Simulation summary

With PBEsol, we obtain for In$_{8}$PAs$_{7}$ (I$\bar{4}$2m) (P = 0.5 GPa) a cell length a of 6.051 Å, a c lattice constant of 24.17 Å, a calculated density of 5.533 g/cm3, an average nearest-neighbour interatomic distance of 2.605 Å, a shortest center-to-vertex distance in the P coordination polyhedron of 2.559 Å and a longest P–neighbour distance in the first coordination sphere of 2.559 Å.